First-principles data

Q: What does r2SCAN ΔSCF on r2SCAN+rVV10 geometries give for a surface Hf atom (bonded to 6 O, and to O of the adsorbate; 2.0 Å below the adsorbate-free surface's top heavy atom) beside intact adsorbed acetone on hydroxylated (-111) face of monoclinic-phase HfO2 bearing 2.3 terminal and 2.3 bridging OH groups per square nanometer (coverage 0.76 per nm²) (remark: its lab check passed, but had no case like this; a bond of the surface opens; less sure for a transition metal in a compound)?
A: The binding energy offset of the hafnium 4f7/2 photoemission peak from the substrate's own peak is -0.02 eV, the initial-state component of the Hf 4f7/2 binding energy shift with respect to the substrate line is -0.11 eV and the final-state contribution to the Hf 4f7/2 core-level shift relative to the substrate peak is 0.09 eV.